rhombohedral Li2ZrTeO6 in R3
functional: LDA
remark: doubtful: it includes the strain energy of another functional's geometry
formation enthalpy: -2.48 eV per atom

monoclinic LuScSi2O7 in C2
functional: r2SCAN
remark: doubtful: it includes the strain energy of another functional's geometry
formation enthalpy: -3.54 eV per atom

tetragonal ordered Ge2.5Si0.5N4 in I-4
functional: PBE+D3
remark: doubtful: it includes the strain energy of another functional's geometry
formation enthalpy: -0.22 eV per atom

orthorhombic Ba2SrTi3O9 in Pmm2
functional: SCAN
remark: doubtful: it includes the strain energy of another functional's geometry
formation enthalpy: -3.50 eV per atom

Al3AsSe3 in R3m
functional: PBEsol
formation enthalpy: -0.06 eV per atom

trigonal TaSiC2 in P3m1
functional: PBE
formation enthalpy: 0.07 eV per atom

monoclinic ordered Sc0.5In0.5N in C2/m
functional: r2SCAN
remark: doubtful: it includes the strain energy of another functional's geometry
formation enthalpy: -1.02 eV per atom

rhombohedral CoAl5 in R-3c
functional: PET-OMat-S (machine-learned potential)
formation enthalpy: -0.10 eV per atom